(11-20)-oriented Cu2CaSrP2 surface in P-3m1, trigonal, 4.0 Å thick / r2SCAN+rVV10 / ionization energy 3.52 eV
(1 0 0)-oriented AlB2PAs2 surface in Imm2, orthorhombic, 8.8 Å thick / WC / ionization energy 5.39 eV
(1 0 0)-oriented Tl2RbF7 surface in Cmmm, orthorhombic, 10.3 Å thick / HSE / ionization energy 9.76 eV
ZrICl in C2/m, monoclinic, isolated sheet, 1L / r2SCAN+D3(BJ) / ionization energy 4.33 eV
GaInSe2 in C2/m, monoclinic, isolated sheet, 1L / r2SCAN+D3(BJ) / ionization energy 6.04 eV
GaIn3Te4, isolated sheet / vdW-DF-cx / ionization energy 5.50 eV
(11-20)-oriented GaRbSbH surface in P3m1, trigonal, 6.5 Å thick / HSE / ionization energy 4.09 eV
CuBiSeTe, sheet / PBEsol+D3 / ionization energy 4.94 eV